crystal & space group & method & volume [A^3/atom] \\
\hline
MgY2Rh3 & P-3m1, No. 164 & PBEsol & 17.8 \\